Simulation summary

r2SCAN predicts that Pt17La27Si (space group P1) has a D_calc of 9.34 g/cm³, an energy above the lowest-energy combination of other phases of 18 meV atom⁻¹, a cohesive energy of 5.63 eV per atom and a density of states at the Fermi level of 0.92 per eV per atom.

r2SCAN gives SmThCN (space group R3m) a D_calc of 9.46 g/cm³, an energy above the lowest-energy combination of other phases of 44 meV atom⁻¹ and a density of states at the Fermi level of 0.07 per eV per atom.

r2SCAN predicts that InSr3P3 (space group Pnma) has a D_calc of 4.02 g/cm³, an energy above the lowest-energy combination of other phases of -32 meV atom⁻¹ and a cohesive energy of 3.73 eV per atom. As measured, InSr3P3 (Pnma) has a density of 4.06 g/cm³ (orthorhombic, X-ray density).

r2SCAN predicts that Ca3SrSi4 (space group Pmm2) has a D_calc of 2.69 g/cm³, an energy above the lowest-energy combination of other phases of 10 meV atom⁻¹, a cohesive energy of 3.92 eV per atom and a density of states at the Fermi level of 0.35 per eV per atom.

r2SCAN gives GaAg3Mg2 (space group Cmmm) a D_calc of 7.00 g/cm³, an energy above the lowest-energy combination of other phases of 23 meV atom⁻¹, a cohesive energy of 2.61 eV per atom and a density of states at the Fermi level of 0.26 per eV per atom.

r2SCAN gives Ge5Te6 (space group P-31c) a D_calc of 5.44 g/cm³, an energy above the lowest-energy combination of other phases of 53 meV atom⁻¹ and a cohesive energy of 3.01 eV per atom.

r2SCAN predicts that AgPd2Pr2 (space group P4/mbm) has a D_calc of 8.47 g/cm³, an energy above the lowest-energy combination of other phases of 21 meV atom⁻¹ and a density of states at the Fermi level of 0.68 per eV per atom.

r2SCAN+rVV10 gives Pd2Cs2Sb (space group R-3m) a D_calc of 4.81 g/cm³, an energy above the lowest-energy combination of other phases of 65 meV atom⁻¹, a cohesive energy of 3.02 eV per atom and a density of states at the Fermi level of 0.75 per eV per atom.